Computed values

bare Ni(111) surface, ordered monolayer of the thiol C11H25NS (R-SH → RS* + ½ H2, R = 11-aminoundecyl), surface density 5.5 molecules per nm², 2 in each cell by BEEF-vdW on rev-vdW-DF2 geometries (remark: not checked against measurements; uncertain by about 0.2 μB) → spin moment change Δms of the FM slab on coating -0.3 μB per molecule
bare Co(0001) surface, ordered monolayer of the carboxylic acid C12H22O2 (R-COOH → RCOO* + ½ H2, R = undec-10-enyl), surface density 3.81 molecules per nm², 1 in each cell by BEEF-vdW on rev-vdW-DF2 geometries (remark: not checked against measurements; uncertain by about 0.2 μB) → spin moment change Δms of the FM slab on coating 0.0 μB per molecule